Q: What does HSE06 hybrid DFT give for the (010) surface of CdSbO2Cl in P21/m (12.0 Å film)?
A: The computed band gap is 3.5 eV.

Q: What does HSE06 hybrid DFT give for the (001) facet of Ni7Zr2 in C2/m, #12 (film thickness 6.0 Å)?
A: The computed band gap is 0.0 eV.

Q: What does HISS give for the (001) facet of LiPoO2Br in P2_1/m, #11 (film thickness 7.2 Å)?
A: The computed band gap is 3.1 eV.

Task: estimate the r2SCAN0 result for Zn2CdMgS4 in I-42m, #121.
Answer: computed band gap 4.2 eV